DFT results

According to PBEsol+DMFT, T′-type La326 ((001) in-plane biaxial strain of +2.4%, no out-of-plane cell relaxation) has a largest lasting moment of a d shell in the paramagnet of 1.465 μB and a largest instantaneous moment of a d shell of 1.645 μB.